Neutral Li_{i} in SrBi2O6 in P63/mcm, No. 193 (supercell of 36 atoms) was studied in r2SCAN, where its calculated gap between filled and empty levels equals 0.000 eV.
Within r2SCAN, Au_{Si} in zinc-blende SiGe (dopant: Au, 12.5%) is found to have a calculated gap between filled and empty levels of 0.000 eV.
Within PBEsol, InSn5Ge6Si4 in P1, No. 1 (well-separated dopants) is found to have a calculated gap between filled and empty levels of 0.000 eV.
Within r2SCAN, Zn_{Sn} (9-fold site) in Sr3Ga2Sn3 in P21/m, No. 11 (1 out of 12) is found to have a calculated gap between filled and empty levels of 0.000 eV.
Ca substituting for Cu in Cu3N in Pm-3m (1 in 24) was studied in r2SCAN, where its calculated gap between filled and empty levels equals 0.000 eV.
Neutral V_{Na} (2-fold site) in RbNa5As2 in Immm, No. 71 (supercell of 32 atoms) was studied in PBEsol (remark: doubtful: the moment doesn't fit the electron count, so bands are partly filled on this k-mesh), where its calculated gap between filled and empty levels equals 0.000 eV.
Bi_{Ti} in a sheet of HfTi2Te6 (1 out of 8) was studied in HSE06, where its calculated gap between filled and empty levels equals 0.000 eV.
Within HSE06, S_{N} in In2Ga2NSb3 in C2, No. 5 (1 out of 4) is found to have a calculated gap between filled and empty levels of 0.000 eV.
Cl_{Se} (site 5 of 5) in ZrSSe in P3m1, No. 156 (1 out of 15) was studied in DD-r²SCANH, where its calculated gap between filled and empty levels equals 0.000 eV.
Within r²SCAN+rVV10, InAl3B2As6 in P1, No. 1 is found to have a calculated gap between filled and empty levels of 0.177 eV.
Bi_{In} in orthorhombic indium(II) sulfide (dopant: Bi, 12.5%) was studied in LDA, where its calculated gap between filled and empty levels equals 0.000 eV.
Pd8ON15 in P1, No. 1 (well-separated dopants) was studied in HSE06, where its calculated gap between filled and empty levels equals 0.000 eV.
Within DD-PBE0, As_{S} (site 1 of 2) in SrB2S4 in P2/m, No. 10 (1 out of 16) is found to have a calculated gap between filled and empty levels of 1.660 eV, a net spin moment of the cell of 1 μB and a largest spin moment on one atom of 0.353 μB.
Within HSE06+D3(BJ), tetradymite-type Sb2SeTe2 in R-3m, No. 166 is found to have a calculated gap between filled and empty levels of 0.169 eV.
Within HSE06, Ni_{Li} in lithium niobite (LiNbO2) (1 out of 8) is found to have a calculated gap between filled and empty levels of 1.574 eV, a net spin moment of the cell of 1 μB and a largest spin moment on one atom of 0.972 μB.
Within HSE06+D3(BJ), Ag substituting for Bi (6-fold site) in laitakarite (Bi4Se3) in R-3m (25% Ag) is found to have a calculated gap between filled and empty levels of 0.000 eV and a calculated widest gap near the Fermi level of 0.450 eV.
A neutral Te vacancy (site 1 of 3) in ScSb3Se3Te3 in Cm (30-atom cell) was studied in rVV10, where its calculated gap between filled and empty levels equals 0.156 eV.
Within MS0, S_{As} (site 1 of 3) in SrPt4As6 in C2/c, No. 15 (1 out of 24) is found to have a calculated gap between filled and empty levels of 0.000 eV.
Within evGW0@r²SCAN, Pd_{Si} in wurtzite carborundum (1 out of 24) is found to have a calculated gap between filled and empty levels of 1.263 eV.
Within HISS, WGa4 in Im-3m, No. 229 is found to have a calculated gap between filled and empty levels of 0.034 eV.
Within HISS, Na3Sr3La3OF17 in P1 is found to have a calculated gap between filled and empty levels of 5.240 eV and a largest spin moment on one atom of 0.914 μB.
Within vdW-DF-cx, neutral V_{As} (next to 4 Al) in InAl5As3Sb3 in P3m1, No. 156 (supercell of 36 atoms) is found to have a calculated gap between filled and empty levels of 0.000 eV.
Neutral V_{Na} in post-perovskite sodium trifluorozincate in Cmcm, No. 63 (supercell of 30 atoms) was studied in AM05+U, where its calculated gap between filled and empty levels equals 0.000 eV.
Mn substituting for P in Mg2PN3 in Cmc21 (1 in 6) was studied in HLE16, where its calculated gap between filled and empty levels equals 0.897 eV.